Computed values

compound  space group  system  functional  remark  result
Rb$_2$CuBr$_3$  Pnma  (100) surface plane, terminated by Rb over Br and Br, from the bulk band edges  HSE06 hybrid DFT  -  E$_{vac}$ − E$_{CBM}$ 1.02 eV
CaY$_2$S$_4$  Pnma  (001) surface plane, terminated by S over Y  r2SCAN meta-GGA  -  surface energy σ 0.50 J m⁻²
copper magnesium tin selenide  I$\bar{4}$  Sb at the Sn position  r²SCAN with HSE06 band edges  -  emission bandwidth at 300 K for hole capture by a center of charge 0 0.17 eV
Na3AgO2  Ibam  interstitial O, in the growth that favours it most  r²SCAN with HSE06 band edges  further charges may be stable  defect formation energy at mid-gap 1.49 eV
La4Ir2Te  R-3m  -  r²SCAN+rVV10  -  formation energy from the elements -1.01 eV/atom
wurtzite gallium mononitride  P6$_3$mc  S at the N position complexed with P at the N position  HSE06 hybrid DFT  -  pairing energy for Fermi energy at the valence band edge (positive if bound) -0.19 eV; pairing energy for Fermi energy at mid-gap (positive if bound) -0.03 eV; pairing energy for Fermi energy at the conduction band edge (positive if bound) -0.03 eV; pairing energy for neutral pair from neutral constituents (positive if bound) -0.03 eV
Y$_{0.25}$Al$_{1.75}$O$_3$  R$\bar{3}$c  disordered solid solution  r2SCAN meta-GGA  -  formation energy from the elements -3.27 eV/atom
diamond cubic Si  Fd-3m  P on Si's site next to interstitial Ni  r2SCAN meta-GGA  -  trap level E$_t$ − E$_v$ (+1/0) 0.76 eV
ErZnAsO  P4/nmm  (101) surface plane, terminated by As over ZnO, from the bulk band edges  r2SCAN meta-GGA  4f levels left out  ionization potential 4.93 eV
Li4Ca(BO3)2  Pnnm  O vacancy, site 4g at 0.07 0.65 0, in the growth that favours it most  r²SCAN with HSE06 band edges  further charges may be stable  defect formation energy at mid-gap 1.52 eV
DyPSe3S  P-1  -  r²SCAN+rVV10  -  P–S nearest-neighbor distance 2.07 angstrom; P–Se nearest-neighbor distance 2.16 angstrom; Dy–S nearest-neighbor distance 2.80 angstrom
SrTaF$_7$  P2$_1$/m  W at the Ta position  HSE06 hybrid DFT  -  trap level E$_t$ − E$_v$ (+1/0) 4.44 eV; donor ionization energy (+1/0) 3.41 eV; acceptor ionization energy (0/-1) 6.06 eV; trap depth E$_c$ − E$_t$ (0/-1) 1.78 eV